Q: What does DFT-r2SCAN give for ordered Ba$_{0.8}$Ca$_{0.2}$S in I4/mmm, #139 (remark: without LO-TO splitting)?
A: The highest Γ-point phonon frequency is 293 cm⁻¹.

Task: estimate the LAK result for Cu$_2$MoTa$_4$W in Amm2, #38.
Answer: calculated bandgap 0.0 eV

Task: estimate the DFT-r2SCAN result for ordered BaSe$_{0.25}$Te$_{0.75}$ in Pmmm, #47 (-2.4% biaxial strain in the (001) plane, other dimensions held).
Answer: E$_{strain}$ 12.46 meV atom⁻¹ and average in-plane stress (tensile positive) -2.074 GPa

Q: What does DFT (LDA) give for P$_2$PbZn in I-42d, #122 (+3% biaxial strain in the (001) plane)?
A: The atomic volume is 23 Å3/atom.